{"compound": "Cd₅Mg₂Te₇", "space_group": "R3m", "method": "DFT-PBEsol", "volume [Å³/atom]": 34.1}
{"compound": "SrCaPd2Sn4Si2", "space_group": "C2", "method": "hybrid DFT (HSE06)", "volume [Å³/atom]": 23.4}
{"compound": "CoFeNi₆", "space_group": "Pmm2", "method": "MACE-MPA-0 (machine-learned potential)", "volume [Å³/atom]": 11.0}
{"compound": "LuS₄Te₂Y₃", "space_group": "P1̄", "system": "ordered, space group P1̄, 43% unlike pairs", "method": "DFT-PBEsol", "volume [Å³/atom]": 28.7}